Simulation summary

HoCd3 (space group Cmcm) | DFT-r2SCAN | incompressibility 65 GPa